Q: What does r2SCAN+U give for Co2VO5 in C2/c?
A: The largest altermagnetic splitting between spin-up and spin-down bands is 0.39 eV, the average AM spin splitting is 0.104 eV and the energy gain of the most stable altermagnetic configuration over the lowest non-altermagnetic one is 13.7 meV per magnetic atom.

When Pb3(PO4)2 (C2/c) is measured, the density is 7.43 g/cm³ (low-temperature monoclinic, single crystal, X-ray density).
Q: What does r2SCAN give for monoclinic lead phosphate?
A: The ρ is 7.26 g/cm^3, the formation energy with respect to competing phases is -13 meV atom⁻¹ and the energy of cohesion is 4.98 eV per atom.

Task: estimate the r2SCAN result for C2 Ca2 Ga1 N5 in #4.
Answer: ρ 2.98 g/cm^3, formation energy with respect to competing phases 95 meV atom⁻¹ and energy of cohesion 5.47 eV per atom

Task: estimate the r2SCAN+rVV10 result for B1 Ni1 Sb2 in #2.
Answer: net magnetic moment μ 0.0 μB/atom

Q: What does r2SCAN give for the (211) surface of Pd2MnIn in Fm-3m?
A: The γ_surf is 1.4 J m⁻².

Task: estimate the r2SCAN result for Ba2V2Se5 in P-1.
Answer: ρ 5.19 g/cm^3, formation energy with respect to competing phases 40 meV atom⁻¹, energy of cohesion 4.47 eV per atom and D(E_F) 0.28 per eV per atom

Task: estimate the r2SCAN result for K14 O16 P4 Se2 Te1 in #1.
Answer: cell volume per atom 19 Å^3/atom

Task: estimate the r2SCAN+U result for Fe11 O16 in #20.
Answer: maximum local magnetic moment 3.94 μB, spontaneous magnetization 0.55 T and energetic preference for ferromagnetism over the lowest-lying alternative ordering -252 meV per magnetic atom